DFT results

Within ωB97M-V/SMD//B3LYP-D4, the H3PO4-aided aqueous reaction of water with the SiBN model cluster SiF3-NHBH2 that breaks the Si–N bond (microsolvated by 3 extra waters, 1 mol/L etchant, associative route) (remark: this method missed its lab check) is found to have an electronic energy of the fourth transition state relative to the separated reactants (Si-N breaks) of -35.2 kJ/mol and an electronic energy of the product complex relative to the separated reactants of -73.8 kJ/mol.
the cleavage of the Ti–O bond of the titanium silicate cluster model Ti(OSiH3)2(OH)-OSiH3 by HF2⁻ in water (1 M etchant, 3 more waters treated explicitly, bond from the metal to the incoming group forms first) was studied in ωB97M-V/SMD//B3LYP-D4 (remark: this method missed its lab check; no saddle was found, so a constrained structure stands in for it; includes the metal's uptake of water; the metal may hold too few waters; forms with a further bridge, which can be much lower, were left out), where its electronic energy of the fourth transition state relative to the separated reactants (Ti-O breaks) equals -90.5 kJ/mol.